First-principles data

Formula, Space group, Theory, Result
CsKMg₂As₂ (cesium potassium magnesium arsenide), P4mm, r2SCAN+rVV10, computed minimum direct band gap 1.68 eV
B₂H₁₀LiN₂Na, P1̄, HSE06 hybrid DFT, computed minimum direct band gap 5.72 eV; computed Eg (with SOC) 5.56 eV